DFT results

Formula & Symmetry & Method & Result \\
\hline
TlBiO₂ & #15 & r²SCAN & mass per unit volume 8.43 g/cm^3; signed distance to the hull of all other phases (positive above) 19 meV per atom; cohesive energy 3.56 eV atom⁻¹ \\
zirconium(I) chloride & #166 & r2SCAN+rVV10 & mass per unit volume 4.66 g/cm^3; signed distance to the hull of all other phases (positive above) -57 meV per atom; cohesive energy 5.23 eV atom⁻¹; Fermi-level density of states 0.23 per eV per atom \\
AgTi2NbS6 & R-3 & r2SCAN+rVV10 & mass per unit volume 4.21 g/cm^3; signed distance to the hull of all other phases (positive above) 45 meV per atom; cohesive energy 5.07 eV atom⁻¹; Fermi-level density of states 0.52 per eV per atom \\
LiMgHfPd & P4/nmm & PBEsol & mass per unit volume 7.09 g/cm^3; Fermi-level density of states 0.57 per eV per atom \\